DFT results

La$_2$O$_2$Sb$_2$Se$_3$S, ultrathin sheet | HSE06 hybrid DFT (remark: doubtful) | ionization potential: 4.78 eV
NbSi5C6 (P3m1) | GFN1-xTB (tight binding) | near-Fermi-level density of states (DOS, window half-width ≈ 0.4 eV): 0.296 states/eV per atom | shear modulus (VRH average): 100.1 GPa | Hill-averaged Young's modulus: 253.8 GPa | C11: 347.3 GPa | C12: 120.4 GPa | C13: 83.48 GPa
NbWO$_5$ (Pmmm) | r2SCAN meta-GGA (remark: doubtful: it includes the strain energy of another functional's geometry) | ΔH$_f$: -2.55 eV atom⁻¹
Fe2CoNi (P4/mmm), on the lattice of Fe2CoPd | DFT (PBEsol) | D(E$_F$): 1.107 states/eV per atom | ⟨v$_F$⟩: 3.204 10⁵ m/s | degree of spin polarisation around E$_F$: -69.75 % | maximum spin magnetic moment on a single atom: 2.719 Bohr magnetons